Simulation summary

* Ga4Te2SeS [P3m1], Sb_S, 1 of 4 replaced: PBEsol (remark: doubtful) total spin magnetic moment of the cell 0.000 μ_B, maximum local spin moment 0.000 μ_B
* CdZnSSe [P3m1], In_Cd (next to 1 S and 3 Se), 1 of 8 replaced: PBE a-axis lattice constant 4.103 Å, c 13.68 Å, mean distance between the dopant and its 4 nearest neighbours 2.616 Å, ΔV/V (per-atom volumes) 1.041 %
* YPtCu4 [F-43m], neutral V_Pt, periodic cell with 24 atoms: PBEsol electronic DOS in a window of about ±0.4 eV centered on the Fermi energy 0.458 states/eV per atom
* BiSeI [Pnma], (010) surface, 6.3 Å film: PBEsol VBM depth below vacuum 5.45 eV; vs observed: BiSeI (Pnma): ionisation energy = 6.3 eV (approximate; BiOI contamination observed on sample surface)